Calculated properties

- SiTe₂ (No. 122), (110)-oriented surface, terminated by SiTe₂ over SiTe₂, from the bulk band edges: r2SCAN+rVV10 VBM depth below vacuum 5.7 eV
- Ti₂Ru₃As₂ (No. 160), N at the As position, 3a site (0, 0, 0.25), most favorable growth conditions for the defect: r2SCAN with HSE06 band edges (remark: further charges may be stable) formation energy with the Fermi level at midgap 4.10 eV
- NaErCl₄ (No. 13), (010)-oriented surface, terminated by 2 Cl over Na, from the bulk band edges: r2SCAN+rVV10 (remark: 4f levels left out) E_vac − E_CBM 2.4 eV
- Mg2ZnO3 (P-3m1), interstitial H: DD-RSH-CAM transition level (−/+) above Ev 5.62 eV, transition level (−/+) below Ec 1.09 eV